First-principles data

GeSb2SeTe3 in R3m, #160, ultrathin sheet, 2 layers by HSE (remark: doubtful) -> IP 5.37 eV
Zr2CS MAX phase in P63/mmc, neutral Zr vacancy, 32-atom cell, from the pure elements by GGA-PBE -> energy of formation 4.60 eV
InSe in R3m, #160, ultrathin sheet, 1 layer by PBE+D3(BJ) -> cleavage energy Ecl 0.31 J/m^2
Mo(001) surface, 6.3 Å film by GGA-PBE -> specific surface energy 3.19 J/m^2 [measured: Mo (Im-3m): mean surface energy 2.6 J/m²]
PtS2Se2Sn in Pm, #6, ultrathin sheet, 3 layers by r²SCAN -> calculated direct gap Eg,dir 1.003 eV
As2GaIn2Sb(010) surface in Imm2, #44, 12.9 Å film by GGA-PBEsol -> specific surface energy 0.56 J/m^2
CdPbTe2 in R-3m, #166 by GGA-PBEsol (remark: doubtful: it includes the strain energy of another functional's geometry) -> formation energy from the elements -0.30 eV per atom
NTi, (110)-oriented slab, about 9 Å thick, with Hf for the outermost Ti by GGA-PBE -> calculated energy band gap 0.00 eV
IrAgCuAl9 in P4mm, neutral Ir-on-Al antisite (next to 4 Ag and 8 Al), 24-atom cell, from the pure elements by GGA-PBE (remark: doubtful: it includes the strain energy of another functional's geometry) -> energy of formation -1.56 eV
AlGa in Pm, #6 by GGA-PBEsol -> volume 16.7 A^3/atom
NbS2Se2W in P-6m2, #187, fluorine substituting for sulfur (FS), 1 in 8 by PBE+D3(BJ) -> substitutional energy -1.89 eV
wurtzite CSn(11-20) surface in P63mc, #186, 7.1 Å film, hydrogen-capped by HSE06@PBE -> calculated direct gap Eg,dir 3.475 eV
Ge3SSeTe in P3m1, (11-20) surface, 6.0 Å film by DFT-LDA -> IP 4.89 eV
Hg6SeTe6Zn in R3m, #160, phosphorus substituting for tellurium (PTe) (site 3 of 6), 5.56% P by GGA-PBE -> a-axis length 4.575 Å, mean dopant–neighbour distance over the 4 closest atoms 2.440 Å, atomic volume change ΔΩ/Ω0 -1.921 %
Al2NbO8Ta in Cm, #8 by GGA-PBEsol -> a-axis length 12.15 Å, unit-cell parameter b 3.775 Å, c-axis lattice parameter 6.462 Å
CdHg4Se6Zn(010) surface in Cm, #8, 12.8 Å film by PBE+D3(BJ) -> EA 4.69 eV